DFT results

1. AlH(CH3) on Al-terminated θ-CuAl2(001): RPBE//rev-vdW-DF2 (remark: the same calculation in rev-vdW-DF2 missed its lab check) E_f relative to Al(s) and CH4(g) 0.23 eV
2. BBB on Ni-terminated δ-Ni2Si(100), axes b < a < c: r2SCAN+rVV10//rev-vdW-DF2 (remark: the same calculation in rev-vdW-DF2 missed its lab check) formation energy referenced to gas-phase BH3 and H2 -2.02 eV
3. substitutional N on the O site in amorphous In-Zn-O (In:Zn = 2:1), replacing O that was bonded to In at 2.07, 2.15, 2.23 and 2.52 Å, Fermi energy at the conduction band edge, with respect to ½N2 and ½O2: HISS (remark: a learned potential made the glass; not checked against measurements, and a related check on crystals missed; one site in one model) formation energy in charge state +1 5.25 eV, formation energy in charge state -1 4.02 eV
4. O vacancy in the vicinity of the a-InGaZnO4/a-SiO2 interface, site with 1 In, 1 Si and 1 Zn neighbors in amorphous InGaZnO4, 0.7 Å away from interface 2, electron chemical potential at the a-InGaZnO4 VBM, with respect to O2 molecules: HSE (remark: one site in one model; a lower structure may be missing; not checked against measurements) defect formation energy in charge state +2 -1.54 eV
5. Al/Co-terminated CoAl(110) with adsorbed CH3CH(CH3)NCCHNC(CH)CH3: RPBE//rev-vdW-DF2 (remark: the same calculation in rev-vdW-DF2 missed its lab check; the program warned about an electronic state) ΔE_form with CH4, NH3 and H2 gases as the energy reference 9.91 eV
6. an O vacancy near the interface of amorphous Al2O3 on amorphous In3GaZn2O8, 2.6 Å into the amorphous In3GaZn2O8 from interface 1, at a site bonded to 3 In + 1 Zn, Fermi level at the VBM of amorphous In3GaZn2O8, against O2 molecules: HISS (remark: one site in one model; not checked against measurements) defect formation energy in charge state 0 3.54 eV
7. CH3C(C)C(C)CH3 on the (0001) surface of ruthenium: r2SCAN+rVV10//rev-vdW-DF2 (remark: the same calculation in rev-vdW-DF2 missed its lab check) formation energy referenced to gas-phase CH4 and H2 4.72 eV
8. CH2CN on the (0001) surface of cobalt: RPBE//rev-vdW-DF2 (remark: the same calculation in rev-vdW-DF2 missed its lab check) ΔE_form with CH4, NH3 and H2 gases as the energy reference 3.74 eV
9. SiH3SiH adsorbed on Si-terminated HfSi(210) (axes b < c < a): rev-vdW-DF2 (remark: this method missed its lab check; an adsorbate has partly split) formation energy referenced to gas-phase SiH4 and H2 -1.31 eV
10. O interstitial in an amorphous Ga-Zn mixed oxide (Ga:Zn = 1:5 by moles of metal), site relaxing to a peroxide at q = 0, d(O–Zn) = 1.93, 2.08 Å on the first O and 1.94, 1.98 Å on the second, EF = E_CBM, μ_O = ½E(O2): HISS (remark: a learned potential made the glass; not checked against measurements, and a related check on crystals missed; one site in one model) formation energy in charge state 0 0.73 eV
11. adsorbed Al(C2H5)(acac) on the mixed Al/Ir-terminated IrAl(110) surface, acac: acetylacetonate: RPBE//rev-vdW-DF2 (remark: the same calculation in rev-vdW-DF2 missed its lab check) E_f (vs. Al(s), CH4(g), H2O(g), H2(g)) 5.69 eV
12. F on O's site in amorphous InGaZnO4 of low density (5.53 g/cm³), at an O site originally bonded to Zn at 1.84 Å, Zn at 1.87 Å, In at 2.11 Å, Fermi level at the conduction band minimum, against ½F2 and ½O2: DD-PBE0 (remark: a learned potential made the glass; not checked against measurements; one site in one model; may include the glass's own relaxation; the ion has left its site, so it's more like an interstitial near a neutral vacancy) formation energy in charge state -1 -0.53 eV
13. CH2C(C)NCHC adsorbed on Ni(111): optB88-vdW//rev-vdW-DF2 (remark: the same calculation in rev-vdW-DF2 missed its lab check) ΔE_form with CH4, NH3 and H2 gases as the energy reference 6.97 eV
14. Co/Si-terminated CoSi(100) with adsorbed CH3CCHCCH: RPBE//rev-vdW-DF2 (remark: the same calculation in rev-vdW-DF2 missed its lab check) formation energy referenced to gas-phase CH4 and H2 6.30 eV
15. interstitial H near the interface of amorphous Al2O3 on amorphous InGa3Zn2O8, 1.4 Å into the amorphous InGa3Zn2O8 from interface 2, bonded to 1 O at charge +1, bonded to 2 Ga at charge -1, Fermi level at the VBM of amorphous InGa3Zn2O8, against H2 molecules: r²SCAN (remark: one site in one model; not checked against measurements) defect formation energy in charge state +1 -1.99 eV, defect formation energy in charge state 0 2.30 eV, defect formation energy in charge state -1 3.39 eV
16. chlorine incorporated in place of oxygen in an amorphous oxide of In, Ga and Zn in the atomic ratio 1:3:2, O site originally coordinated by two Ga (1.84, 1.85 Å) and one Zn (1.99 Å), Fermi level at the CBM, referenced to ½Cl2 and ½O2: HSE06 (relaxed in HSE06) (remark: a learned potential made the glass; not checked against measurements; one site in one model; includes a lasting rearrangement of the glass) formation energy in charge state -1 2.70 eV